BaCd2SbBi (P3m1) by DFT-PBE (remark: without LO-TO splitting) → highest optical phonon frequency at Γ 116 1/cm
Cd3SSeTe (Imm2) by PET-OMAD-S (machine-learned potential) (remark: without LO-TO splitting) → highest optical phonon frequency at Γ 246 1/cm
Sr3Fe2O5 (Immm) by SevenNet-0 (machine-learned potential) (remark: without LO-TO splitting) → highest optical phonon frequency at Γ 441 1/cm
BiSbSe3 (R3m) by PBE+D3(BJ) (remark: without LO-TO splitting) → highest optical phonon frequency at Γ 193 1/cm
TiTaNbC3 (P3m1) by DFT (LDA) (remark: without LO-TO splitting) → highest optical phonon frequency at Γ 674 1/cm
BaMg2N2 (P2/m) by PET-OMAD-S (machine-learned potential) (remark: without LO-TO splitting) → highest optical phonon frequency at Γ 650 1/cm
Zn2SeTe (P3m1) by Stillinger-Weber (force field) (remark: without LO-TO splitting) → highest optical phonon frequency at Γ 314 1/cm
Si9C (Imm2) by Tersoff (force field) (remark: without LO-TO splitting) → highest optical phonon frequency at Γ 820 1/cm
CoAuIn2Al2 (R-3m) by DFT-r2SCAN (remark: without LO-TO splitting) → highest optical phonon frequency at Γ 344 1/cm
W2MoGe2Si4 (Fmm2) by PET-OMAD-S (machine-learned potential) (remark: without LO-TO splitting) → highest optical phonon frequency at Γ 399 1/cm
Ga5As4Sb (R3m) by DFT-PBE (remark: without LO-TO splitting) → highest optical phonon frequency at Γ 255 1/cm
Fe3Co2Ni (Cmmm) by MEAM (force field) (remark: doubtful: it relaxed to a cell whose proportions differ from the given one's by over 8%; without LO-TO splitting) → highest optical phonon frequency at Γ 305 1/cm